{"formula": "TiN", "sg": "Fm-3m, No. 225", "case": "(113) face, miscut from nitrogen-terminated (111), not reconstructed, energetically preferred edge in PBEsol at the middle of the chemical potential range, most undercoordinated atom N with 3 neighbors, 0.33 N atoms per period short of the bulk-plus-terrace count", "xc": "r2SCAN+rVV10 on rescaled PBEsol geometries", "remark": "not checked against measurements", "work function [eV]": 4.51, "measured": "TiN (Fm-3m): work function 4.6 eV"}
{"formula": "layered hexagonal (held flat) AlN with Zn on 12.5% of the cation sites and Si on 12.5% of the cation sites", "case": "stress-free, one quasi-random Al36Zn6Si6N48 cell", "xc": "r2SCAN+rVV10", "effective coordination number of Al": 4.5, "mean bond length of Al [Å]": 1.938, "effective coordination number of Si": 4.4, "mean bond length of Si [Å]": 1.833, "effective coordination number of Zn": 4.6, "mean bond length of Zn [Å]": 2.052}
{"formula": "clean Rh(111) surface", "case": "O atom (bonded to C, and to 2 Rh of the surface) of intact adsorbed HCHO, adsorbed at a surface density of 1.01 × 10¹⁴ per cm²", "xc": "r2SCAN+rVV10", "bond length O-C [Å]": 1.38, "bond length O-Rh (to the surface) [Å]": 2.12, "height above the adsorbate-free surface's top heavy atom [Å]": 1.7}
{"formula": "low quartz (SiO2)", "case": "potassium–carbon complex (K_i–C_Si), defect charge of +1", "xc": "DFT-r2SCAN", "Bader charge of O (mean over 2 atoms 1.3 Å from the defect's centre) [e]": -1.40, "Bader charge of O (one atom 2.4 Å from the defect's centre) [e]": -1.39, "Bader charge of O (one atom 2.6 Å from the defect's centre) [e]": -1.38, "Bader charge of Si (one atom 2.6 Å from the defect's centre) [e]": 3.23, "Bader charge of Si (one atom 2.8 Å from the defect's centre) [e]": 3.23, "Bader charge of O (one atom 3.0 Å from the defect's centre) [e]": -1.62}
{"formula": "Ge(100)-(2×1), with one H on each dimer atom", "case": "SiH3Cl adsorbed, 1.28 nm² cell, gas at 10 Pa", "xc": "transition-state theory on r2SCAN+rVV10", "remark": "not checked against measurements", "log10 of the equilibrium fractional coverage by the intact molecule, ignoring reactions (250 °C)": -9.2}
{"formula": "c-Si", "case": "cobalt–aluminum complex (Co_i–Al_Si), charge 0, C3v symmetry, atom: the defect's Al, with 4 Si and 1 Co as neighbours", "xc": "RPBE at r2SCAN's lattice", "remark": "further local modes may be missing", "single-atom (Einstein) wavenumber (stiffest axis, with all other atoms held, 64-site cell) [cm-1]": 427}
{"formula": "hydrogen interstitial near the heterointerface of an amorphous HfO2 film on amorphous InGa3Zn2O8", "case": "host a-InGa3Zn2O8, depth from interface 1: 6.3 Å, bonded neighbors: 1 O at q = +1, 1 Ga and 1 Zn at q = -1", "xc": "TASK", "remark": "one site in one model; one charge is only metastable; the glass itself may hold the carrier; includes a wider rearrangement of the stack; not converged with the cell's size; the same calculation in HSE06 missed its lab check", "transition level above valence band of amorphous InGa3Zn2O8 (+1/-1) [eV]": 2.93}
{"formula": "N_O defect in melt-quenched amorphous InGaZnO4 (quench rate: 3 K/ps)", "case": "oxygen site, original nearest neighbors: Ga 1.82 Å, Zn 1.91 Å, In 2.07 Å", "xc": "HISS", "remark": "a learned potential made the glass; not checked against measurements, and a related check on crystals missed; a single hole may be bound too weakly; one site in one model", "transition level below conduction band (+1/0) [eV]": 1.67, "transition level below conduction band (0/-1) [eV]": 0.52, "transition level above valence band (+1/0) [eV]": 1.83, "transition level above valence band (0/-1) [eV]": 2.97}
{"formula": "free pair of neutral aluminum and barium atoms", "case": "lowest-lying state found, measured from the free-atom dissociation limit", "xc": "scalar-relativistic ωB97M-V", "remark": "not checked against measurements", "interaction energy (2 Å apart) [eV]": 4.421, "interaction energy (2.2 Å apart) [eV]": 2.163, "interaction energy (2.4 Å apart) [eV]": 0.980, "interaction energy (2.6 Å apart) [eV]": 0.148}
{"formula": "C(CH2CH3)CH2CH2CH2CHCH ring adsorbed on Mo(321)", "xc": "RPBE//rev-vdW-DF2", "remark": "the same calculation in rev-vdW-DF2 missed its lab check", "formation energy (against CH4(g) and H2(g)) [eV]": 7.01}
{"formula": "otherwise uncovered silicon (001) surface with 2×1 periodicity", "case": "reaction CH3* + H* → CH4(g) (recombinative desorption) at neighbouring atoms of two dimers in one row (Si-CH3 and Ge-H), A = 2.36 nm² per surface cell", "xc": "r2SCAN+rVV10", "remark": "not checked against measurements", "reaction energy (to the separated products) [eV]": 1.32, "reaction energy (to the adsorbed products, before desorption) [eV]": 1.15, "desorption energy of the gaseous product [eV]": 0.16}
{"formula": "bare, unpassivated (110) RuAl", "case": "Cl atom (in BCl2; bonded to B, and to Ru of the surface; one of 2 alike) of reacted BCl3 (split into BCl2 (on Ru) and Cl (on Al and Ru)), adsorbed at a surface density of 1.00 × 10¹⁴ per cm²", "xc": "RPBE ΔSCF on r2SCAN+rVV10 geometries", "remark": "not checked against measurements; other products may be lower", "core-level Cl 2p3/2 binding-energy shift (relative to Cl bonded to B in gaseous BCl3, after adding the adsorbate-free surface's work function) [eV]": -2.97}
{"formula": "AsMe3 adsorbed on hydroxylated α-Al2O3(0001), with 15.3 bridging OH per nm²", "case": "coverage 0.73 per nm², intact", "xc": "r2SCAN+rVV10", "remark": "not checked against measurements", "adsorption energy (negative if bound) [eV]": -0.51}
{"formula": "CaCu5-type SrCu5", "case": "(11-20) surface orientation, in-plane transport direction orthogonal to [0001], no grain boundaries, purely diffuse surface scattering", "xc": "r2SCAN + a Boltzmann size-effect model", "remark": "not checked against measurements; its bulk resistivity comes from a calculation that missed its lab check", "square-wire resistivity at 295 K (5 nm wide) [μΩ cm]": 44.2, "square-wire resistivity at 295 K (10 nm wide) [μΩ cm]": 28.9, "square-wire resistivity at 295 K (20 nm wide) [μΩ cm]": 20.9}
{"formula": "reaction Ta((CH3)3CN)(N(CH3)2)3* → Ta((CH3)3CN)(CH3NCH2)(N(CH3)2)2* + H* on N-terminated ε-TaN(10-11)", "xc": "RPBE//rev-vdW-DF2", "remark": "this method puts whole depositions too far uphill", "reaction energy (each species adsorbed separately) [eV]": -0.85}
{"formula": "TaC", "sg": "Fm-3m, No. 225", "case": "silicon in an interstitial position", "xc": "DFT-r2SCAN", "remark": "not checked against measurements", "solution energy (against bulk Si) [eV]": 7.43}
{"formula": "the Σ11 (110) twist grain boundary in bcc Ta", "xc": "DFT-r2SCAN", "radius of the largest interstitial hole, to the nearest nucleus [Å]": 2.10}
{"formula": "4H-SiC", "case": "substitutional lead on the carbon site, 4H phase, 1×10^20 cm^-3 neutral defects on hexagonal C sites, average over crystal directions", "xc": "r2SCAN + T-matrix and Boltzmann transport", "remark": "this method missed its lab check", "lattice thermal conductivity at 300 K (with only the defect's mass change) [W/(m K)]": 129, "lattice thermal conductivity at 300 K (with only the defect's force-constant change) [W/(m K)]": 269}
{"formula": "the gas-phase ion-pair formation e⁻ + MnOBr → MnO⁺ + Br⁻ + e⁻", "xc": "PBE0-D3(BJ)//ωB97X-D3(BJ)", "remark": "not checked against measurements", "thermochemical threshold energy at 0 K [eV]": 8.51}
{"formula": "the aqueous equilibrium [TaF3(OH)2(H2O)] ⇌ [TaOF3(OH)(H2O)]⁻ + H⁺", "xc": "ωB97M-V/C-PCM//B3LYP-D4 with no outer waters and a literature proton hydration energy", "remark": "the same calculation in ωB97M-V/SMD missed its lab check", "pKa at 25 °C": -1.6}
{"formula": "an O vacancy near the interface of amorphous HfO2 on amorphous Al2O3", "case": "5.1 Å into the amorphous Al2O3 from interface 2, at a site bonded to 3 Al", "xc": "TASK", "remark": "one site in one model; not converged with the cell's size; a lower structure may be missing; the same calculation in HSE06 missed its lab check", "transition level above valence band of amorphous HfO2 (+2/0) [eV]": 3.04}
{"formula": "H + PtF6 → HF + PtF5 (abstraction, gas phase)", "xc": "PW6B95-D3(BJ)//ωB97X-D3(BJ)", "remark": "the same calculation in ωB97M-V missed its lab check on transition metals' reaction enthalpies; strong spin-orbit coupling is left out", "reaction enthalpy at 298 K [kJ/mol]": -367.8}
{"formula": "the gas-phase dissociative electron attachment e⁻ + SiF3(OAc) → SiF3⁻ + OAc", "xc": "ωB97M-V//ωB97X-D3(BJ)", "remark": "not checked against measurements", "thermochemical threshold energy at 0 K [eV]": 2.94}
{"formula": "HfZrO4", "sg": "P21", "case": "B on Hf's site, an ordered alloy", "xc": "r2SCAN with HSE06 band edges", "remark": "the host's gap may be too narrow; the carriers probably lie mostly on the host's atoms; this method missed its lab check", "transition level above valence band (+1/-1) [eV]": 1.16, "transition level below conduction band (+1/-1) [eV]": 4.55}
{"formula": "Fe replacing Al at the 180° (10-10) DW in wurtzite-phase AlN", "case": "zigzag IDB* wall, defect charge q = 0, A_wall = 93 Å² per defect, flat-wall switching path", "xc": "HSE06 on r2SCAN+rVV10 geometries", "remark": "not checked against measurements", "barrier for the wall to step through the defect (easier direction) [eV]": 3.006, "barrier for the wall to step through the defect (harder direction) [eV]": 3.076, "highest overall climb for the wall to pass the defect (easier direction) [eV]": 3.120, "highest overall climb for the wall to pass the defect (harder direction) [eV]": 3.136, "barrier for the same area of wall without the defect [eV]": 3.071}
{"formula": "aluminum and tantalum co-doped ZrO2, monoclinic P21/c polymorph, 6.25% and 6.25% of cation sites respectively", "case": "zero stress, one Zr28Al2Ta2O64 special quasirandom structure (SQS)", "xc": "DFT-HSE06", "remark": "not checked against measurements", "mean optical permittivity": 4.49}
{"formula": "Chevrel-phase YMo6S8", "case": "r2SCAN-optimized geometry", "xc": "DFT-PBEsol", "product ρλ of resistivity and mean free path (constant mean free path, along a) [×10⁻¹⁶ Ω m²]": 97.9, "product ρλ of resistivity and mean free path (constant mean free path, along c) [×10⁻¹⁶ Ω m²]": 23.3, "product ρλ of resistivity and mean free path (constant mean free path, from the conductivity's mean over directions) [×10⁻¹⁶ Ω m²]": 47.3}
{"formula": "Ta4N5", "sg": "I4/m", "case": "r2SCAN structure", "xc": "r2SCAN+SOC", "mean Fermi velocity [×10⁵ m/s]": 8.99}
{"formula": "amorphous multicomponent oxide with In, Ga and Zn cations in a mole ratio of 1:3:2", "case": "O atom (of a hydroxyl; neighbours Ga at 1.86 Å (which has 4 O), In at 2.13 Å (5 O); H at 0.973 Å; 0.97 Å from the defect) at interstitial H (charge +1; as a hydroxyl; nearest metals Ga at 2.3 Å, Zn at 2.7 Å, In at 2.7 Å, Ga at 2.9 Å and In at 2.9 Å)", "xc": "HSE06 ΔSCF on r2SCAN geometries", "remark": "a learned potential made the glass; without the cell's charged background, about 0.2 eV higher per unit of positive charge", "core-level O 1s binding-energy shift (relative to its element's mean in the defect-free film) [eV]": 1.97}
{"formula": "a free-standing (100) film of 10 cation layers cut from rutile (P42/mnm) TiO2", "case": "bare", "xc": "r2SCAN+rVV10", "remark": "not checked against measurements", "spacing between cation layers 7 and 8 (counted from the face with the higher vacuum level) [Å]": 2.275, "spacing between cation layers 8 and 9 (counted from the face with the higher vacuum level) [Å]": 2.333, "spacing between cation layers 9 and 10 (counted from the face with the higher vacuum level) [Å]": 2.239}
{"formula": "wurtzite AlN with Zn on 4.17% of the cation sites and Ge on 4.17% of the cation sites", "case": "stress-free, one quasi-random Al44Zn2Ge2N48 cell", "xc": "DFT (LDA)", "remark": "the same calculation in r2SCAN+rVV10 missed its lab check", "electromechanical coupling kt² [%]": 7.1}
{"formula": "aqueous conversion of [Ni(C3H2O4)(H2O)4] (octahedral, triplet, ligand bound by 2 carboxyl O) to [Ni(C3H2O4)(H2O)5] (octahedral, triplet, ligand bound by 1 carboxyl O)", "case": "balanced by liquid water; ligand, in any protonation state: malonate", "xc": "r2SCAN-D4/SMD//B3LYP-D4 with no outer waters", "remark": "not checked against measurements", "standard Gibbs energy change at 25 °C [kJ/mol]": 20.0}